vacancy-ordered double perovskite cesium hexachlorostannate, neutral missing Cs atom (v(Cs)), 36-atom cell; HSEsol (remark: doubtful); net spin moment of the cell 1 μB
Cd₂Zn₃Se₃Te₂ in Cm, Bi at the Se position (Bi(Se)) (next to 4 Zn), 1 in 9; DFT (PBE) (remark: doubtful); net spin moment of the cell 0.471 μB; largest spin moment on one atom 0.232 μB
4H-zinc sulfide in P6₃mc, In at the Zn position (In(Zn)) (site 1 of 2), 1 in 16; PBEsol+D3 (remark: doubtful: the moment doesn't fit the electron count, so bands are partly filled on this k-mesh); net spin moment of the cell 0.667 μB; largest spin moment on one atom 0.211 μB
BiSb3Se2Te4, Pb substituting for Sb (site 1 of 3) in a sheet, 1 in 6; DFT (PBE) (remark: doubtful: the moment doesn't fit the electron count, so bands are partly filled on this k-mesh); net spin moment of the cell 0.778 μB; largest spin moment on one atom 0.065 μB
YScGaN₃ in P3m1, Ge at the N position (Ge(N)) (next to 3 Ga and 3 Sc), 1 in 12; mBJ (remark: doubtful); net spin moment of the cell 1 μB
Al₄PSbAs₂ in I-4, neutral missing As atom (v(As)) (site 1 of 2), 32-atom cell; MS2 (remark: doubtful); net spin moment of the cell 0.333 μB; largest spin moment on one atom 0.031 μB
MoWS3Se in P3m1, neutral Mo vacancy (next to 6 S), 36-atom cell; r2SCAN+D3(BJ) (remark: doubtful: the moment doesn't fit the electron count, so bands are partly filled on this k-mesh); net spin moment of the cell 1.362 μB; largest spin moment on one atom 0.153 μB
Sc3In2AlN6 in P4mm, neutral In vacancy (site 2 of 2), 48-atom cell; vdW-DF2 (remark: doubtful: the moment doesn't fit the electron count, so bands are partly filled on this k-mesh); net spin moment of the cell 2.748 μB; largest spin moment on one atom 0.293 μB
MnHfO3 in R3c, Ga substituting for Mn, 1 in 8; DFT (PBE); net spin moment of the cell 4 μB; largest spin moment on one atom 4.372 μB
LuAP (LuAlO₃) in R32, P at the O position (P(O)) (next to 2 Al and 2 Lu), 16.7% P; LAK; net spin moment of the cell 1 μB; largest spin moment on one atom 0.361 μB
GeSiO₄ in C222₁, vanadium at the Ge position, 1 in 4; DFT (PBEsol); net spin moment of the cell 0.999 μB
Al₄As₃Sb in Cm, neutral missing Al atom (v(Al)) (site 2 of 4), under +1.2% of biaxial strain in the (10-10) plane (on the ordered crystal's own axes), 32-atom cell; DFT (PBE) (remark: doubtful); net spin moment of the cell 0.999 μB
WMoO₆ in P4mm, neutral Mo self-interstitial (Moᵢ), under -1.5% of biaxial strain in the (001) plane, 32-atom cell; DFT (PBE) (remark: doubtful: the moment doesn't fit the electron count, so bands are partly filled on this k-mesh); net spin moment of the cell 3.561 μB; largest spin moment on one atom 2.708 μB
Cu₂InGaO₄ in Pmma, neutral missing In atom (v(In)), 32-atom cell; DFT (PBEsol); net spin moment of the cell 3 μB; largest spin moment on one atom 0.247 μB
HfZrSi₂O₈ in I-4, neutral missing Zr atom (v(Zr)), 60-atom cell; DFT (LDA); net spin moment of the cell 3.998 μB; largest spin moment on one atom 0.364 μB
zinc silicon nitride (ZnSiN₂) in R3m, neutral missing Zn atom (v(Zn)), 28-atom cell; PBE+D4+U (remark: doubtful); net spin moment of the cell 2 μB
β-InSe in P63/mmc, Sb substituting for Se, 1 in 16; r2SCAN+D4 (remark: doubtful: the moment doesn't fit the electron count, so bands are partly filled on this k-mesh); net spin moment of the cell 0.778 μB; largest spin moment on one atom 0.110 μB
Cd₃Se₂Te in P6₃mc, Sb at the Cd position (Sb(Cd)) (next to 4 Se), 1 in 18; DFT (PBEsol) (remark: doubtful); net spin moment of the cell 0.333 μB; largest spin moment on one atom 0.059 μB
GaSc₃N₄ in P-43m, neutral interstitial F (Fᵢ), 32-atom cell; DFT (PBE); net spin moment of the cell 1 μB; largest spin moment on one atom 0.120 μB
Mg₂CdSnO₄ in Pm, Cu at the Mg position (Cu(Mg)) (site 1 of 2), 1 in 8; vdW-DF-cx (remark: doubtful); net spin moment of the cell 0.421 μB; largest spin moment on one atom 0.183 μB
GeBi₂Te₄, Br at the Te position (Br(Te)) (next to 6 Bi) in a sheet, under +3% of biaxial strain in its plane, 6.25% Br; hybrid DFT (HSE06) (remark: doubtful); net spin moment of the cell 0.499 μB; largest spin moment on one atom 0.038 μB
Cd₃Zn₃S₄Se₂ in P3m1, Al at the Zn position (Al(Zn)) (next to 4 S), 1 in 9; DFT (PBE) (remark: doubtful: the moment doesn't fit the electron count, so bands are partly filled on this k-mesh); net spin moment of the cell 0.523 μB; largest spin moment on one atom 0.029 μB
szomolnokite (H2FeSO5) in C2/c, neutral H interstitial, 36-atom cell; DFT (PBEsol) (remark: not the ground state); net spin moment of the cell 15 μB; largest spin moment on one atom 3.185 μB
BaHfO₂S in P4mm, Fe at the Hf position (Fe(Hf)), 1 in 8; DFT (PBE); net spin moment of the cell 4 μB; largest spin moment on one atom 3.065 μB
Ga₃SbAs₂ in P3m1, neutral missing Sb atom (v(Sb)) (site 1 of 2), 48-atom cell; DFT (LDA) (remark: doubtful: the moment doesn't fit the electron count, so bands are partly filled on this k-mesh); net spin moment of the cell 0.555 μB; largest spin moment on one atom 0.049 μB
SnGeSi2O8 in Pm, Ta substituting for Sn, 1 in 4; DFT (PBEsol) (remark: doubtful: the moment doesn't fit the electron count, so bands are partly filled on this k-mesh); net spin moment of the cell 0.888 μB; largest spin moment on one atom 0.498 μB
LiSiNO in Pca2₁, neutral antisite Li on the Si sublattice (Li(Si)), 32-atom cell; PW91 (remark: doubtful); net spin moment of the cell 0.079 μB; largest spin moment on one atom 0.145 μB
MgZn₅O₆ in R3, neutral missing Zn atom (v(Zn)) (site 2 of 3), 24-atom cell; DFT (PBE) (remark: doubtful: the moment doesn't fit the electron count, so bands are partly filled on this k-mesh); net spin moment of the cell 1.732 μB; largest spin moment on one atom 0.292 μB
GaAl₃P₂As₂ in Pm, Si at the Ga position (Si(Ga)), 1 in 4; hybrid DFT (HSE06) (remark: doubtful); net spin moment of the cell 0.000 μB; largest spin moment on one atom 0.000 μB
rock-salt magnesium sulfide in Fm-3m, neutral missing Mg atom (v(Mg)), 54-atom cell; PBE+D3(BJ) (remark: doubtful); net spin moment of the cell 0.026 μB
α-LiH₂N, neutral missing H atom (v(H)) (site 1 of 2), 32-atom cell; r2SCAN+D3(BJ); net spin moment of the cell 1 μB; largest spin moment on one atom 0.594 μB
SiGe₅N₈ in Pm, neutral missing Ge atom (v(Ge)) (site 4 of 5), 28-atom cell; AM05; net spin moment of the cell 3.982 μB; largest spin moment on one atom 0.588 μB